{"formula": "orthorhombic W₂C", "case": "(001) surface plane, 7.8-Å-thick slab", "xc": "r2SCAN+SOC", "workfunction [eV]": 3.98, "experiment": "W2C (phase not stated): work function 4.58 eV (Richardson constant 190 A/cm2K2)"}